Q: What does HSE06-D3(BJ)//r²SCAN+rVV10 give for the reaction O-H* + O-HfCl3* → (O)2HfCl2* + HCl (later ligand exchange; following O-H* + HfCl4 → O-HfCl3* + HCl; the grafted Hf is bonded to two O and one OH of the surface; one surface proton has also moved) on m-HfO2(001) surface hydroxylated with 7.6 bridge-bonded OH per nm² (surface cell area 1.06 nm²) (remark: not checked against measurements)?
A: The best-site reaction energy, products separated is 1.61 eV.

Q: What does rev-vdW-DF2 give for the reaction CoCl2* + H* → CoCl* + HCl* on the Co/Si-terminated CoSi2(110) surface (remark: this method puts whole depositions too far uphill)?
A: The ΔE of reaction with adsorbates at infinite separation is 0.23 eV.

Task: estimate the r²SCAN+rVV10//rev-vdW-DF2 result for the decomposition step of surface-bound cyclic CH2CH2CH2CH2CH2CH2CH2CH2 to cyclic CH2CH2CH2CH2CH2CH2CH2CH plus adsorbed H on Cu(111) (remark: not checked against measurements).
Answer: ΔE of reaction with adsorbates at infinite separation 0.87 eV

Q: What does r²SCAN+rVV10//rev-vdW-DF2 give for CCHCHCC(ads) → CHCHCC(ads) + C(ads) on Mo(111) (remark: not checked against measurements)?
A: The ΔE of reaction with adsorbates at infinite separation is 0.02 eV.

Q: What does RPBE//rev-vdW-DF2 give for the reaction Mo(NH)Br4* → MoBr4* + NH* on Mo/N-terminated β-Mo2N(001) (remark: this method puts whole depositions too far uphill)?
A: The ΔE of reaction with adsorbates at infinite separation is -0.42 eV.

Q: What does optB88-vdW//rev-vdW-DF2 give for the loss of one Cl atom from adsorbed RhCl2 to the Rh(211) surface, leaving RhCl* and Cl*, at a CO precoverage of 5.6 per nm² (1.07 nm² surface supercell) (remark: this method puts whole depositions too far uphill)?
A: The ΔE of reaction with adsorbates at infinite separation is 0.10 eV.

Task: estimate the RPBE//rev-vdW-DF2 result for the elementary step H2O* + Cl* → HCl* + OH* on Ru(0001) (remark: not checked against measurements).
Answer: ΔE of reaction with adsorbates at infinite separation 1.50 eV

Task: estimate the optB88-vdW//rev-vdW-DF2 result for the reaction Al(CH3CH(CH2)CH3)3* → Al(CH3CH(CH2)CH3)2* + CH3CH(CH2)CH3* on Al-terminated θ-CuAl2(001) (remark: this method puts whole depositions too far uphill).
Answer: ΔE of reaction with adsorbates at infinite separation -0.27 eV

Task: estimate the r²SCAN+rVV10//rev-vdW-DF2 result for the reaction NH3* → NH2* + H* on N/Ti-terminated TiN(100) (remark: not checked against measurements).
Answer: ΔE of reaction with adsorbates at infinite separation 0.55 eV

Q: What does rev-vdW-DF2//r²SCAN+rVV10 give for the reaction C3H9OSi* + H2O → C3H10OSi + OH* at a full inhibitor layer of (dimethylamino)trimethylsilane (bound by SiMe3(NMe2) + H* → SiC3H9* + C2H7N; 2.7 per nm²) on amorphous Al2O3 with 7.2 OH per nm² (1.11 nm² cell) (remark: r2SCAN+rVV10 missed its lab check on layers' densities and losses; one patch of a glass that a learned potential made; other bonds change too; the slab has a lower form)?
A: The reaction energy before product desorption, relative to the separated reactants is -0.21 eV, the ΔE_rxn (separated reactants → separated products) is 0.58 eV and the E_des of the gaseous product is 0.79 eV.

Task: estimate the r²SCAN+rVV10 result for the reaction [C4H7O]* + Mo(CO)6 → [C4H7O]Mo(CO)5* + CO at a full inhibitor layer of butanal (bound by butanal → C4H7O* + ½ H2; 4.0 per nm²) on clean tungsten (110) surface (1.48 nm² surface unit cell) (remark: not checked against measurements; the separated products may be too high).
Answer: ΔE_rxn (separated reactants → separated products) 1.37 eV

Q: What does RPBE//rev-vdW-DF2 give for the reaction Ni(tmeda)Cl* + Al(C2H5)3Cl* → Ni(tmeda)(C2H5)Cl* + Al(C2H5)2Cl* on Al/Ni-terminated NiAl(110) (tmeda: tetramethylethylenediamine) (remark: this method puts whole depositions too far uphill)?
A: The ΔE of reaction with adsorbates at infinite separation is 0.02 eV.

Q: What does r²SCAN+rVV10 give for the reaction O-H* + MoOCl4 → O-MoCl4(OH)* on α-cristobalite SiO2(101) slab terminated by single silanols at a coverage of 4.9 nm⁻² (1.63 nm² surface unit cell) (remark: not checked against measurements)?
A: The reaction energy before product desorption, relative to the separated reactants is -0.40 eV.

Task: estimate the r²SCAN+rVV10//rev-vdW-DF2 result for the reaction CHCHCCH* → CHCCHC* + H* on Ir(211) (remark: not checked against measurements).
Answer: ΔE of reaction with adsorbates at infinite separation -0.07 eV

Q: What does r²SCAN+rVV10//rev-vdW-DF2 give for the reaction MoO(OH)Cl2* + H* → MoOCl2* + H2O* on Si-terminated tetragonal MoSi2(112) (remark: this method puts whole depositions too far uphill)?
A: The ΔE of reaction with adsorbates at infinite separation is 0.87 eV.

Task: estimate the r²SCAN+rVV10//rev-vdW-DF2 result for the reaction Co(acac)* + H* → Co* + Hacac* on Co(0001) (Hacac: acetylacetone (enol), acac: acetylacetonate) (remark: this method puts whole depositions too far uphill).
Answer: ΔE of reaction with adsorbates at infinite separation 0.95 eV

Task: estimate the RPBE//rev-vdW-DF2 result for SiCl3* → SiCl2* + Cl* on Si-terminated TiSi(210) (b < c < a) (remark: not checked against measurements).
Answer: ΔE of reaction with adsorbates at infinite separation -0.04 eV

Q: What does rev-vdW-DF2 on r²SCAN+rVV10 geometries give for the reaction Si-C + HF → Si-F + H-C of one molecule with one Si-C bond in H-free amorphous silicon oxycarbide with 9 at.% C (Si42C10O64 model) (mean from a sample of 3 typical bonds) (remark: the same calculation in r2SCAN+rVV10 missed its lab check on reaction energies; the glass is a bond-switching model)?
A: The ΔrE relative to the infinitely separated molecule and glass, negative if exoergic is 0.05 eV.

Q: What does ωB97M-V//r²SCAN+rVV10 give for the reaction Ru(tmm)(CO)2* + H2 → Ru(tmm)(CO)(H2)* + CO on amorphous Si3N4 with 4.3 NH2 and 4.3 NH per nm², carrying the product of Ru(tmm)(CO)3 → Ru(tmm)(CO)2* + CO (1.16 nm² surface unit cell) (remark: not checked against measurements; its edge-sharing tetrahedra may be unusually reactive; one patch of a glass that a learned potential made; the slab has a lower form)?
A: The reaction energy before product desorption, relative to the separated reactants is 0.81 eV, the ΔE_rxn (separated reactants → separated products) is 1.02 eV and the E_des of the gaseous product is 0.21 eV.

Q: What does RPBE//rev-vdW-DF2 give for MoO(OH)Cl2(a) → MoO2Cl2(a) + H(a) on the Si-terminated (110) face of Mo3Si (remark: this method puts whole depositions too far uphill)?
A: The ΔE of reaction with adsorbates at infinite separation is 0.32 eV.

Task: estimate the rev-vdW-DF2//r²SCAN+rVV10 result for the reaction Cl* + H* → HCl(g) (recombinative desorption) at facing atoms of two dimer rows (Si-Cl and Ge-H) on otherwise H-passivated Si(001)-2×1 surface (surface cell area 2.36 nm²) (remark: not checked against measurements; a state with two lone dangling bonds may have a lower, spin-polarized form).
Answer: ΔE to the non-interacting products (reaction energy) 2.82 eV

Q: What does r²SCAN+rVV10//rev-vdW-DF2 give for the reaction SiH2OC(CH3)(CHC(CH3)(O))* → SiHOC(CH3)(CHC(CH3)(O))* + H* on Ni/Si-terminated NiSi(010) (axes b < a < c) (remark: not checked against measurements)?
A: The ΔE of reaction with adsorbates at infinite separation is 0.03 eV.

Q: What does RPBE//rev-vdW-DF2 give for the Ta(CH3)3Cl2* + AlH3* → Ta(CH3)3Cl* + AlH3Cl* step on the (110) surface of Al3Ta with Al termination (remark: this method puts whole depositions too far uphill; an adsorbed state has a lower form, perhaps behind a barrier)?
A: The ΔE of reaction with adsorbates at infinite separation is -0.94 eV.

Task: estimate the rev-vdW-DF2 result for the reaction TiCpCl2* + AlH(CH3)2Cl* → TiHCpCl2* + Al(CH3)2Cl* on Al-terminated Al3Ti(110) (remark: this method puts whole depositions too far uphill; an adsorbate has partly split).
Answer: ΔE of reaction with adsorbates at infinite separation 0.06 eV

Task: estimate the r²SCAN+rVV10 result for the reaction Mo(cht)(CO)3 → Mo(cht)(CO)2* + CO* (Mo(cht)(CO)3 = tricarbonyl(cycloheptatriene)molybdenum) on clean (001) surface of C54-type TiSi2 (1.57 nm² surface unit cell) (remark: not checked against measurements; other bonds change too; the slab has a lower form).
Answer: reaction energy before product desorption, relative to the separated reactants -3.26 eV

Task: estimate the RPBE//rev-vdW-DF2 result for the reaction (MeCp)* → cyclo[C(CH2)CHCHCHCH]* + H* on Si-terminated PtSi(011) (axes b < a < c) (remark: not checked against measurements).
Answer: ΔE of reaction with adsorbates at infinite separation -0.60 eV

Task: estimate the r²SCAN+rVV10//rev-vdW-DF2 result for Ta(NH3)F4* → TaF4* + NH3* on TaN(10-11) (ε phase, N-term.) (remark: this method puts whole depositions too far uphill).
Answer: ΔE of reaction with adsorbates at infinite separation -0.58 eV

Q: What does RPBE//rev-vdW-DF2 give for the reaction Ni(dmap)2* → Ni(CH3N(CH3)CHCH(CH3)O)(dmap)* + H* on Si-terminated NiSi2(111) (dmap: 1-dimethylamino-2-propoxide) (remark: this method puts whole depositions too far uphill)?
A: The ΔE of reaction with adsorbates at infinite separation is -0.91 eV.